According to DFT (PBEsol), Ta3In [Pm-3n] has an average DOS within approximately ±0.4 eV of the Fermi level of 1.222 states/eV per atom.

According to TM, I(Te) (next to 1 Sn, 1 Ti and 1 Zr) in Zr2TiSnTe8 [P2/m] (1 in every 16 substituted) has an average DOS within approximately ±0.4 eV of the Fermi level of 0.393 states/eV per atom.

At the DFT (PBEsol) level, Ba(Sr) (3-fold site) in Sr5As3 [P6_3/mcm] (1 in every 20 substituted) shows an average DOS within approximately ±0.4 eV of the Fermi level of 0.276 states/eV per atom.

At the HSE06 hybrid DFT level, Co(Cu) in LaNi4Cu [F-43m] (1 in every 4 substituted) shows an average DOS within approximately ±0.4 eV of the Fermi level of 0.397 states/eV per atom, a spin polarisation in the vicinity of the Fermi level of -59.15 %, a total magnetic moment per cell of 8.29 μ_B and a largest local spin magnetic moment μ_spin of 1.932 μ_B.